Calculated properties

compound, space group, case, functional, remark, result
Ni₂Al₃ intermetallic, No. 164, "D5_13, tensile loading in the [21̄1̄0] direction under uniaxial stress", r2SCAN meta-GGA, -, "lowest phonon frequency (over a small supercell's wavevectors without the translations, negative if imaginary, at 12.5% tensile strain) 2.70 THz; lowest phonon frequency (over a small supercell's wavevectors without the translations, negative if imaginary, at 15% tensile strain) 1.10 THz"
PtCoO₂ (platinum cobalt oxide), No. 166, "delafossite-type, uniaxial tensile stress along [101̄0], remaining stresses zero", r2SCAN meta-GGA, -, "lowest phonon frequency (over a small supercell's wavevectors without the translations, negative if imaginary, at 17.5% tensile strain) 0.29 THz"
Ru, No. 225, "uniaxial strain ⊥ (100), zero transverse strain", r2SCAN meta-GGA, "run without spin, though a magnetic state lies lower at the highest stress; past the first instability in r2SCAN", "lowest phonon frequency (over a small supercell's wavevectors without the translations, negative if imaginary, at 9% tensile strain) -2.06 THz; lowest phonon frequency (over a small supercell's wavevectors without the translations, negative if imaginary, at 12% tensile strain) -3.00 THz; lowest phonon frequency (over a small supercell's wavevectors without the translations, negative if imaginary, at 21% tensile strain) -4.17 THz"
WC (tungsten carbide), No. 187, "WC-type phase, under pure shear stress on (112̄0) along [0001]", r2SCAN meta-GGA, -, "lowest phonon frequency (over a small supercell's wavevectors without the translations, negative if imaginary, at 17.5% shear strain) 1.97 THz"
TiO₂ (titanium oxide), No. 141, "anatase, [110] tension, other stress components zero", r2SCAN meta-GGA, -, "lowest phonon frequency (over a small supercell's wavevectors without the translations, negative if imaginary, at 5% tensile strain) 1.58 THz"
Al3Sc, Pm-3m, "L12 structure, under a constant hydrostatic tension of 2 GPa, in tension along [111], other stresses relaxed, stress and strain counted from the hydrostatic state", r2SCAN meta-GGA, -, "lowest phonon frequency (over a small supercell's wavevectors without the translations, negative if imaginary, at 15% tensile strain) 0.96 THz"
InAs (indium arsenide), No. 216, fully relaxed (111)[1̄1̄2] shear deformation, r2SCAN meta-GGA, -, "lowest phonon frequency (over a small supercell's wavevectors without the translations, negative if imaginary, at 28% shear strain) 0.90 THz"
WSi₂ (tungsten silicide), No. 139, "C11b crystal, stretched equibiaxially in the (001) plane, thickness unconstrained", r2SCAN meta-GGA, past the first instability in r2SCAN, "lowest phonon frequency (over a small supercell's wavevectors without the translations, negative if imaginary, at 12% biaxial strain) -0.45 THz"
CoAl, Pm-3m, "in tension along [211], other stresses relaxed", r2SCAN meta-GGA, "run without spin, though a magnetic state lies lower at the highest stress", "lowest phonon frequency (over a small supercell's wavevectors without the translations, negative if imaginary, at 15% tensile strain) 2.88 THz"
CrSi2, P6222, "C40 structure, in tension along [2-1-10], other stresses relaxed", r2SCAN meta-GGA, -, "lowest phonon frequency (over a small supercell's wavevectors without the translations, negative if imaginary, at 15% tensile strain) -0.82 THz"
Mo₂C (molybdenum carbide), No. 60, "ζ-Fe₂N type, a < c < b, tensile σ along [100] only, all other stress components zero", r2SCAN meta-GGA, -, "lowest phonon frequency (over a small supercell's wavevectors without the translations, negative if imaginary, at 12.5% tensile strain) 2.39 THz"
NiSi (nickel silicide), No. 62, "MnP-type phase, cell edges b < a < c, uniaxial strain ⊥ (001), laterally clamped", r2SCAN meta-GGA, -, "lowest phonon frequency (over a small supercell's wavevectors without the translations, negative if imaginary, at 6% tensile strain) 3.39 THz; lowest phonon frequency (over a small supercell's wavevectors without the translations, negative if imaginary, at 9% tensile strain) 2.43 THz"
GeTe, No. 160, "polar rhombohedral structure, in uniaxial strain normal to (0001), lateral lattice held", r2SCAN meta-GGA, -, "lowest phonon frequency (over a small supercell's wavevectors without the translations, negative if imaginary, at 13.5% tensile strain) 0.85 THz"
SiC, P63mc, "wurtzite structure, in shear on (10-10) along [-12-10], other stresses relaxed", r2SCAN meta-GGA, -, "lowest phonon frequency (over a small supercell's wavevectors without the translations, negative if imaginary, at 24.5% shear strain) 5.58 THz"
Co, No. 225, under [111] uniaxial tensile stress, DFT (PBEsol), past the first instability in PBEsol, "lowest phonon frequency (over a small supercell's wavevectors without the translations, negative if imaginary, at 12.5% tensile strain) -1.78 THz; lowest phonon frequency (over a small supercell's wavevectors without the translations, negative if imaginary, at 20% tensile strain) -3.65 THz"
TaN, P-6m2, "WC-type structure, in compression along [0001], other stresses relaxed", r2SCAN meta-GGA, past the first instability in r2SCAN, "lowest phonon frequency (over a small supercell's wavevectors without the translations, negative if imaginary, at 20% compressive strain) -0.85 THz"